DFT results

Stillinger-Weber (force field) gives ordered Cd0.4Hg0.4Zn0.2Se in No. 160 (+1.2% biaxial strain in the (10-10) plane) an elastic strain energy of 2.297 meV atom⁻¹ and an average in-plane stress (tensile positive) of 1.119 GPa.
PET-OMat-S (machine-learned potential) gives LuAl2Si2 (lutetium aluminum silicide) in No. 164 (+1.6% biaxial strain in the (0001) plane, other dimensions held) an elastic strain energy of 5.749 meV atom⁻¹ and an average in-plane stress (tensile positive) of 2.904 GPa.
PBEsol predicts that Y2CN2O2 in No. 164 (+2.25% shear strain between [11-20] and [1-100]) has an elastic strain energy of 1.046 meV atom⁻¹ and a σ_shear of 1.089 GPa.
MACE-MPA-0 (machine-learned potential) predicts that Ga4BAs5 in No. 160 (+1% uniaxial strain along [11-20]) has an elastic strain energy of 0.629 meV atom⁻¹ and an axial stress under uniaxial loading (tensile positive) of 0.925 GPa.
PBEsol gives TaNO in I41md (-1.5% biaxial strain in the (001) plane) an elastic strain energy of 6.533 meV atom⁻¹ and an average in-plane stress (tensile positive) of -5.201 GPa.
LAK predicts that PbCl2 (lead chloride) in No. 11 (+0.5% biaxial strain in the (100) plane) has an elastic strain energy of 0.125 meV atom⁻¹ and an average in-plane stress (tensile positive) of 0.163 GPa.
MACE-MPA-0 (machine-learned potential) gives ordered ZnSn0.5Si0.5N2 in No. 82 (-2% biaxial strain in the (001) plane) an elastic strain energy of 5.829 meV atom⁻¹ and an average in-plane stress (tensile positive) of -3.859 GPa.
PET-OMAD-S (machine-learned potential) predicts that NaYAs2O7 in No. 5 (+2% uniaxial strain along [100], other dimensions held) has an elastic strain energy of 1.864 meV atom⁻¹ and an axial stress under uniaxial loading (tensile positive) of 2.068 GPa.
CHGNet 0.3.0 (machine-learned potential) predicts that D022 VNi3 (+0.8% uniaxial strain along [001]) has an elastic strain energy of 0.136 meV atom⁻¹ and an axial stress under uniaxial loading (tensile positive) of 0.471 GPa.
r²SCAN gives KVOBr3Cl in No. 1 (+1.5% biaxial strain in the (001) plane, other dimensions held) an elastic strain energy of 0.625 meV atom⁻¹ and an average in-plane stress (tensile positive) of 0.232 GPa.
OFR2 gives A15 V3Au (+2.4% biaxial strain in the (001) plane) an elastic strain energy of 19.61 meV atom⁻¹ and an average in-plane stress (tensile positive) of 9.377 GPa.
PET-OMat-S (machine-learned potential) gives intermetallic W2Co3Al in No. 65 (-1.2% biaxial strain in the (001) plane) an elastic strain energy of 4.186 meV atom⁻¹ and an average in-plane stress (tensile positive) of -4.364 GPa.